cubic Ba2ZnMoO6 (space group Fm-3m, #225), oxygen vacancy | r²SCAN with HSE06 band edges (remark: further charges may be stable) | zero-phonon line energy E_ZPL for capture of a hole by the defect with charge +1 2.77 eV | Franck–Condon shift for hole capture at charge +1 0.85 eV | average phonon energy for hole capture in charge state +1 69 meV | lower bound to the Huang-Rhys S factor for hole capture at a centre in charge state +1 12.4 | classical barrier height Eb for nonradiative h⁺ capture at q = +1 1.08 eV | free-to-bound emission peak (radiative hole capture, initial q = +1) 1.92 eV